DFT results

CoTi2S4 (C2/m), (001) surface, 10.2 Å film
functional: HSE06
remark: doubtful: it includes the strain energy of another functional's geometry
surface energy: 1.59 J/m2

Fe2Si (P4/mmm), (101) surface, 10.5 Å film
functional: GGA-PBEsol
surface energy: 2.99 J/m2

monoclinic Bi₂Te₂Se (P2₁/m), (010) surface, d_slab = 8.7 Å
functional: HSE12s
remark: doubtful: it includes the strain energy of another functional's geometry
surface energy: 0.18 J/m2

LaAg2Zn2 (I4/mmm), (100) surface, 4.3 Å film
functional: r²SCAN
surface energy: 1.00 J/m2